LAK ΔSCF on r2SCAN geometries gives a Ga atom (with a share of the trapped electrons; neighbours O at 1.96, 1.97 and 1.97 Å; nearest metal Zn at 2.66 Å; 1.22 Å from the defect) at an O vacancy (charge 0; the missing O was bonded to 2 Ga and 2 Zn; nearest metals Ga at 1.2 Å, Zn at 1.8 Å, Zn at 1.9 Å, Ga at 2.6 Å and Ga at 2.9 Å) in amorphous InGaZnO4 of low density (5.53 g/cm³) (remark: not checked against measurements; a learned potential made the glass) a core-level Ga 2p binding-energy shift (relative to its element's mean in the defect-free film) of 0.31 eV.

LAK + Landauer transport predicts that the Σ51 (117)[1-10] symmetric tilt grain boundary in CsCl-type IrAl (remark: the same calculation in r2SCAN missed its lab check on pure metals' clean boundaries; may not be converged) has a specific resistance of 7.26 fΩ m², a mean electron reflection probability of 67.6 % and a Landauer conductance per area of 0.09312 ×10¹⁵ S/m².

scalar-relativistic LDA predicts that a single gas-phase pair of neutral B and Sc atoms (lowest state found, E(AB) − E(A) − E(B)) (remark: not checked against measurements) has an interaction energy (0.35 Å apart) of 709.1 eV, an interaction energy (0.4 Å apart) of 507.7 eV, an interaction energy (0.45 Å apart) of 376.2 eV, an interaction energy (0.5 Å apart) of 286.3 eV, an interaction energy (0.6 Å apart) of 171.4 eV and an interaction energy (0.7 Å apart) of 100.6 eV.

HSE06-D3(BJ) on r2SCAN+rVV10 geometries predicts that a parallel bilayer of SnSe2 on HfSe2 in AbC CaB stacking (site order bottom to top, uppercase = anion, coherently strained layers) (remark: not checked against measurements) has an electrostatic potential step (vacuum above minus below) of 52.9 mV.

r2SCAN+rVV10 gives a 3-atom Ag cluster on Ru(0001), with a full layer of H in fcc hollows (unreacted with the surface) (remark: this method missed its lab check) an energy of the heaped or upright form less the flat-lying form of 0.29 eV.

r2SCAN+rVV10 gives a 5-atom Ti cluster on α-cristobalite SiO2(101) with 4.9 F per nm² (lowest flat-lying form) (remark: its magnetic state differs between methods; the flat form isn't level) a shortest Ti-Ti distance within the cluster of 2.40 Å, a shortest distance to a surface O atom of 2.10 Å, a net Bader charge on the cluster of 1.95 e, a net Hirshfeld spin moment on the cluster of 5.8 μB and an adhesion energy against the free cluster frozen in this shape (positive if bound) of 3.94 eV.

r2SCAN+rVV10 gives a surface O atom (bonded to Al, and to Mo of the adsorbate; level with the adsorbate-free surface's top heavy atom) beside the adsorbed product of the step O-H* + MoO2Cl2 → O-MoO2Cl* + HCl on AlN(10-10) with coadsorbed OH and H, one on each first-layer Al and N atom, respectively (1.08 nm⁻² coverage) (remark: the surface is metastable, as it has a lower form; the product may have lower forms) a bond length O-Al of 1.74 Å and a bond length O-Mo (to the adsorbate) of 1.85 Å.

DD-PBE0 predicts that oxygen vacancy in amorphous indium–gallium–zinc oxide (In:Ga:Zn atomic ratio 10:1:1) (mean over samples, Fermi level at the conduction band minimum, against ½O2) (remark: a learned potential made the glass; not checked against measurements) has a formation energy at the most stable site (charge +2) of 1.72 eV and a formation energy at the most stable site (charge 0) of 2.24 eV.

r²SCAN predicts that Al on Hf's site next to interstitial H in HfO2 (space group Pca21) (in its lowest form at each charge) (remark: not checked against measurements) has a transition level above valence band (0/-2) of 3.62 eV, a pressure coefficient of the transition level's height above the valence band (0/-2) of 9 meV/GPa and a pressure coefficient of the transition level's depth below the conduction band (0/-2) of 2 meV/GPa.

ωB97M-V//PBE0-D3(BJ) gives the gas-phase reaction Hf(OMe)4 + H2O → Hf(OH)(OMe)3 + MeOH (remark: not checked against measurements) a reaction enthalpy at 298 K of 7.4 kJ/mol, a Gibbs energy of reaction at 298 K and 1 bar of -7 kJ/mol, a Gibbs energy of reaction at 500 K and 1 bar of -19 kJ/mol and a Gibbs energy of reaction at 700 K and 1 bar of -32 kJ/mol.

r2SCAN+rVV10 gives the reaction O-H* + O-SiHCl2* → (O)2SiHCl* + HCl (later ligand exchange; following O-H* + SiHCl3 → O-SiHCl2* + HCl; the grafted Si is bonded to one O of the surface) on hydroxylated α-Al2O3(0001) surface (15.3 bridging OH nm⁻²) (in-plane supercell area 1.37 nm²) a zero-point correction to the activation barrier of -0.03 eV and a zero-point correction to the reaction energy (to the separated products) of -0.16 eV.

DD-PBE0 predicts that F interstitial in 3:1:1 (In:Ga:Zn) amorphous In-Ga-Zn oxide (site occupied as fluoride at defect charge -1, F shared by two In cations 2.23 and 2.24 Å away, electron chemical potential at the CBM, ½F2 reference state) (remark: a learned potential made the glass; not checked against measurements; one site in one model) has a formation energy (charge -1) of -2.98 eV.

HSE predicts that interstitial H near the Si(110)/SiO2 interface (interface 2, 3.4 Å deep in Si, 2 bonded Si neighbours when charged +1, 1 when charged -1) (remark: one site in one model; a metastable level; its depth differs with its charge; this method missed its lab check; includes rebonding) has a vertical level above valence band of Si (charge -1 to 0) of 0.40 eV, a relaxation energy after the vertical transition (charge -1 to 0) of 0.45 eV and a mass-weighted displacement ΔQ between the charge states (0/-1) of 5.4 amu^½ Å.

harmonic transition-state theory on r2SCAN+rVV10//rev-vdW-DF2 predicts that SiBr2Cl2* → SiBrCl2* + Br* on Si-terminated TiSi(210) (b < c < a) (remark: the same calculation in rev-vdW-DF2 missed its lab check on barriers; the saddle is mainly another motion than the bond's breaking) has a log10 of the forward rate constant in s⁻¹ (200 °C) of 10.2, a log10 of the forward rate constant in s⁻¹ (300 °C) of 10.6, a log10 of the forward rate constant in s⁻¹ (400 °C) of 10.8, a log10 of the backward rate constant in s⁻¹ (300 °C, per site at unit coverages) of -5.1 and a log10 of the reaction probability per collision from the gas (300 °C) of -0.6.

B2GP-PLYP-D3(BJ)//ωB97X-D3(BJ) predicts that the gas-phase ion-pair formation e⁻ + Al(C5Me5)Me2 → Al(C5Me5)Me⁺ + CH3⁻ + e⁻ (remark: not checked against measurements) has a thermochemical threshold energy at 0 K of 7.82 eV.

RPBE//r2SCAN+rVV10 predicts that the reaction H2Se(g) → SeH* + H* (dissociative adsorption) at the two atoms of one dimer (bare Ge and bare Ge) on otherwise H-saturated Ge(001)(2×1) (in-plane supercell area 2.56 nm²) (remark: not checked against measurements) has an adsorption energy before reaction (negative if bound) of -0.28 eV and a reaction energy (from the separated reactants to the product) of -1.36 eV.